DFT results

According to r2SCAN, the (110) surface of Sr4YIn5 in P4/mmm (ending in Sr4YIn5 over Sr4YIn5) has a tensile surface stress averaged over directions of 0.6 N/m.
At the r2SCAN level, the (0001) Ag3PdF8 surface in R-3m, no. 166 (terminated by 3 F over F) shows a tensile surface stress averaged over directions of 0.8 N/m.
According to r2SCAN, the (110) chalcopyrite silver thioaluminate surface (terminated by S over AgAl) has a tensile surface stress averaged over directions of 0.5 N/m.
At the r2SCAN level, the (100) CaNiGa4 surface in Cmcm, no. 63 (terminated by CaNiGa4 over CaNiGa4) shows a tensile surface stress averaged over directions of 1.7 N/m.
According to r2SCAN, the (110) ScCu4Sn surface in F-43m, no. 216 (terminated by a half layer of Cu over ScCu2Sn) has a tensile surface stress averaged over directions of 2.0 N/m.
According to r2SCAN+rVV10, the (10-12) 1T-vanadium(IV) sulfide surface (terminated by S over V) has a tensile surface stress averaged over directions of 0.5 N/m.
According to r2SCAN, the (110) ScGa2 surface in Cmmm, no. 65 (terminated by a half layer of Ga over Ga and Sc) has a tensile surface stress averaged over directions of 1.5 N/m.
At the r2SCAN level, the (100) surface of Ca5Ga2N4 in Cmce (ending in Ca5Ga2N4 over Ca5Ga2N4) shows a tensile surface stress averaged over directions of 1.1 N/m.
At the r2SCAN level, the (110) UPt4Au surface in F-43m, no. 216 (terminated by a half layer of Pt over UPt2Au) shows a tensile surface stress averaged over directions of 1.8 N/m.
At the r2SCAN level, the (001) tetragonal Nb3Si surface (terminated by Nb (out of NbSi) over Si (out of NbSi) and Nb) shows a tensile surface stress averaged over directions of 2.6 N/m.
At the r2SCAN level, the (10-10) β-niobium hemicarbide surface (terminated by a half layer of Nb2C over Nb2C) shows a tensile surface stress averaged over directions of 0.8 N/m.
According to r2SCAN, the (112) TiAl3-type Pd3In surface (terminated by Pd3In over Pd3In) has a tensile surface stress averaged over directions of 2.1 N/m.
At the r2SCAN level, the (211) elemental tantalum surface in Im-3m, no. 229 (terminated by Ta over Ta) shows a tensile surface stress averaged over directions of 2.6 N/m.
According to r2SCAN, the (10-11) Ta4Nb3 surface in R-3m, no. 166 (terminated by a half layer of Nb over Nb and Ta) has a tensile surface stress averaged over directions of 1.4 N/m.
At the r2SCAN level, the (210) surface of YPdSi2 in Pnma (ending in Pd over Si) shows a tensile surface stress averaged over directions of 1.1 N/m.
According to r2SCAN, the (100) surface of ZrRuP in Pnma (ending in Zr over Ru) has a tensile surface stress averaged over directions of -0.4 N/m.